Computed values

1. Cd₂Zn₂TeSe₃ [R3m, No. 160]: DFT (LDA) (remark: doubtful: the cell and its end members may not have kept one structure) mixing enthalpy with respect to R3m CdZnTe₂ and R3m CdZnSe₂ 32.51 meV per atom
2. CdZnTeSe [R3m, No. 160]: DFT-HSE06 (remark: doubtful: it includes the strain energy of another functional's geometry) mixing enthalpy with respect to R3m CdZnTe₂ and R3m CdZnSe₂ 58.44 meV per atom